4H-SiC in P63mc, P on Si's site next to Sc on Si's site, in its lowest form at each charge; DD-r²SCAN (remark: not checked against measurements); lowest eigenvalue of the elastic dipole tensor in charge state +1, with the Fermi level at the VBM (positive for lattice expansion): 1.8 eV; elastic dipole P_mid (intermediate eigenvalue, positive for outward expansion of the crystal), charge +1, EF = VBM: 11.3 eV; P1 in the +1 charge state for EF = Ev (elastic dipole principal values ordered P1 ≥ P2 ≥ P3, positive for dilatation of the crystal): 15.2 eV
α-Al2O3 in R-3c, H_i–Ca_Al center, lowest-energy configuration for each charge state; DFT-r2SCAN (remark: not checked against measurements); lowest principal elastic dipole moment at charge 0 (positive sign: defect expands the lattice): 19.6 eV; middle principal value of the elastic dipole tensor Pij at q = 0 (positive = expands the crystal): 24.0 eV; highest principal component of the elastic dipole tensor, P_max (charge state 0, positive for expansion of the host): 27.5 eV
wurtzite GaN in P63mc, Mn on Ga's site next to S on N's site, in its lowest form at each charge; DD-r²SCAN (remark: not checked against measurements); lowest eigenvalue of the elastic dipole tensor in charge state +1, with the Fermi level at the VBM (positive for lattice expansion): 14.4 eV; elastic dipole P_mid (intermediate eigenvalue, positive for outward expansion of the crystal), charge +1, EF = VBM: 15.8 eV; P1 in the +1 charge state for EF = Ev (elastic dipole principal values ordered P1 ≥ P2 ≥ P3, positive for dilatation of the crystal): 22.7 eV
wurtzite AlN in P63mc, S on N's site next to S on N's site, in its lowest form at each charge; DD-r²SCAN (remark: not checked against measurements); lowest eigenvalue of the elastic dipole tensor in charge state -1, with the Fermi level at the VBM (positive for lattice expansion): 41.4 eV; elastic dipole P_mid (intermediate eigenvalue, positive for outward expansion of the crystal), charge -1, EF = VBM: 41.6 eV; P1 in the -1 charge state for EF = Ev (elastic dipole principal values ordered P1 ≥ P2 ≥ P3, positive for dilatation of the crystal): 47.3 eV
monoclinic HfO2 in P21/c, Lu on Hf's site next to a vacancy of O, in its lowest form at each charge; DFT-r2SCAN (remark: not checked against measurements); lowest eigenvalue of the elastic dipole tensor in charge state +1, with the Fermi level at the VBM (positive for lattice expansion): 2.2 eV; elastic dipole P_mid (intermediate eigenvalue, positive for outward expansion of the crystal), charge +1, EF = VBM: 5.2 eV; P1 in the +1 charge state for EF = Ev (elastic dipole principal values ordered P1 ≥ P2 ≥ P3, positive for dilatation of the crystal): 6.5 eV